- TePCl [P3m1], with the lattice vectors of TeAsCl: rev-vdW-DF2 Hill-averaged shear modulus G_H 15.88 GPa, VRH Young's modulus 37.42 GPa, elastic stiffness coefficient c11 68.89 GPa, elastic stiffness coefficient c12 11.12 GPa, elastic stiffness coefficient c13 8.19 GPa
- Zn₂SbTi₃O₈ [R3̄m], with the lattice vectors of Zn₂SbNi₃O₈: PET-OMat-S (machine-learned potential) Hill-averaged shear modulus G_H 28.66 GPa, VRH Young's modulus 81.93 GPa, elastic stiffness coefficient c11 215.9 GPa, elastic stiffness coefficient c12 152.3 GPa, elastic stiffness coefficient c13 208.6 GPa, elastic stiffness coefficient c33 317.6 GPa
- InGa₃Al₃P₇ (indium gallium aluminum phosphide) [R3m]: PBEsol Hill-averaged shear modulus G_H 45.74 GPa, VRH Young's modulus 115.8 GPa, elastic stiffness coefficient c11 150.8 GPa, elastic stiffness coefficient c12 51.26 GPa, elastic stiffness coefficient c13 43.15 GPa
- Mn-Ru-Zn compound Mn₂Ru₃Zn [P3̄m1]: PET-OMat-S (machine-learned potential) Hill-averaged shear modulus G_H 86.93 GPa, VRH Young's modulus 227.1 GPa, elastic stiffness coefficient c11 345.5 GPa, elastic stiffness coefficient c12 133.9 GPa, elastic stiffness coefficient c13 105.1 GPa, elastic stiffness coefficient c33 376.2 GPa
- ScFe₃B₂ (scandium iron boride) [P6/mmm]: PET-OMat-S (machine-learned potential) Hill-averaged shear modulus G_H 75.68 GPa, VRH Young's modulus 202.0 GPa, elastic stiffness coefficient c11 303.6 GPa, elastic stiffness coefficient c12 179.3 GPa, elastic stiffness coefficient c13 174.2 GPa, elastic stiffness coefficient c33 211.5 GPa
- Mo-Ag compound MoAg₇ [I4/mmm]: PBEsol (remark: not the ground state) Hill-averaged shear modulus G_H 35.56 GPa, VRH Young's modulus 96.99 GPa, highest zone-center phonon frequency of the computed cell 191.5 1/cm, Hill-averaged Poisson ratio 0.364, polycrystalline longitudinal sound velocity 3.979 km s⁻¹, aggregate shear-wave velocity V_S 1.841 km s⁻¹
- CoSi2 [C2/m], on the lattice of CoGe2: PET-OMat-S (machine-learned potential) Hill-averaged shear modulus G_H 49.50 GPa, VRH Young's modulus 120.8 GPa, Hill-averaged Poisson ratio 0.220, polycrystalline longitudinal sound velocity 5.652 km s⁻¹, aggregate shear-wave velocity V_S 3.386 km s⁻¹, Debye temperature Θ_D from the average sound velocity 454.7 K; vs experiment: unstrained CoSi2 (Fm-3m): Young's modulus = 160 GPa, Debye temperature = 520 K (calorimetric, low-temperature specific heat)
- Cd₂SeTe [P4̄m2]: r2SCAN Hill-averaged shear modulus G_H 14.52 GPa, VRH Young's modulus 39.37 GPa, energy per atom referenced to the Pmn21 structure 4.27 meV/atom, Hill-averaged Poisson ratio 0.356, polycrystalline longitudinal sound velocity 3.406 km s⁻¹
- Sc2C [P-3m1]: PET-OMat-S (machine-learned potential) Hill-averaged shear modulus G_H 24.04 GPa, VRH Young's modulus 64.77 GPa, elastic stiffness coefficient c11 172.7 GPa, elastic stiffness coefficient c12 56.68 GPa, elastic stiffness coefficient c13 13.98 GPa, elastic stiffness coefficient c33 136.2 GPa
- In₂S₃ (indium sulfide) [P2₁/m]: SOGGA Hill-averaged shear modulus G_H 16.57 GPa, VRH Young's modulus 43.54 GPa, Hill-averaged Poisson ratio 0.314, polycrystalline longitudinal sound velocity 3.582 km s⁻¹, aggregate shear-wave velocity V_S 1.867 km s⁻¹
- Ti-Rh-Cu compound Ti₃Rh₂Cu [P3̄m1]: MACE-MPA-0 (machine-learned potential) Hill-averaged shear modulus G_H 22.11 GPa, VRH Young's modulus 63.46 GPa, elastic stiffness coefficient c11 223.9 GPa, elastic stiffness coefficient c12 145.8 GPa, elastic stiffness coefficient c13 122.2 GPa, elastic stiffness coefficient c33 236.9 GPa
- Mg₄ScAlO₇ (magnesium scandium aluminum oxide) [P6₃/mmc]: SevenNet-0 (machine-learned potential) Hill-averaged shear modulus G_H 56.81 GPa, VRH Young's modulus 149.4 GPa, elastic stiffness coefficient c11 215.6 GPa, elastic stiffness coefficient c12 108.2 GPa, elastic stiffness coefficient c13 81.84 GPa, elastic stiffness coefficient c33 237.1 GPa